First-principles data

Y-Sn compound Y$_{4}$Sn$_{3}$ in I$\bar{4}$3d, cubic by DFT (r2SCAN) -> lattice constant a 9.301 Å
Y3PdAl3Si2 in P-62m, (10-10) surface, 17.8 Å film by DFT (LDA) -> work function 3.10 eV